DFT results

Crystal & Space group & System & Method & Result \\
\hline
monoclinic As₄GaIn₇Sb₄ & Pm & Ge on the As site (site 1 of 4), sublattice concentration 1/8 & DFT-LDA & calculated E_gap (HOMO-LUMO) 0.000 eV \\
rhombohedral Ir-Rh-Pt compound IrRh₂Pt & R3̄m & - & SevenNet-0 (machine-learned potential) & formation energy per atom 0.0 eV/atom \\